First-principles data

compound, theory, remark, dissociation energy D_0 [eV]
gas-phase dissociation SiPhF3⁻ → SiPhF2⁻ + F, ωB97M-V//ωB97X-D3(BJ), not checked against measurements; the ion is at best metastable; a dipole-bound anion wouldn't show in this basis, 4.99